Simulation summary

Q: What does PBE+D4 give for a (0001)-oriented slab of metallic silver (Ag) (thickness ~7 Å, Au replacing the outermost Ag atoms)?
A: The N(E) within ~0.2 eV of EF is 0.304 states/eV per atom.

Task: estimate the r²SCAN result for Bi substituting for Ti (BiTi) in delta-titanium(II) hydride in No. 225 (site fraction 1/8) (remark: doubtful: the average over energy may be far from the value at the Fermi level itself, and can even change the other way).
Answer: N(E) within ~0.4 eV of EF 0.462 states/eV per atom

Task: estimate the SCAN result for B substituting for C (BC) (site 1 of 2) in Si5C2Ge2Sn in No. 160 (25% B doping).
Answer: N(E) within ~0.4 eV of EF 0.189 states/eV per atom

Q: What does PET-OMat-S (machine-learned potential) give for In2Ga2AlP5 in No. 160?
A: The cell volume per atom is 23.0 Å³ per atom.

Task: estimate the WC result for ordered Hf0.5Ti0.5O2(001) in No. 14 (t_film = 10.4 Å).
Answer: electron affinity 4.09 eV

Task: estimate the vdW-DF-C09 result for AlB2-type titanium diboride in No. 191.
Answer: N(E) within ~0.4 eV of EF 0.127 states/eV per atom

Q: What does GGA-PBEsol give for the (0001) face of scandium sesquioxide (Sc2O3) in No. 167 (t_film = 7.2 Å) (remark: doubtful: it includes the strain energy of another functional's geometry)?
A: The surface energy γ is 1.15 J/m2.

Task: estimate the LDA result for Ga2Ge2O7 in No. 15.
Answer: CBM effective mass 0.28 mₑ